First-principles data

Formula; Space group; Method; Remark; Harmonic average of the effective mass of holes over crystal directions [m0]
Al2S2Se; I41md; AK13; doubtful; 3.403
Cl6In2NaSc; R3; r²SCAN+SOC; doubtful; 1.516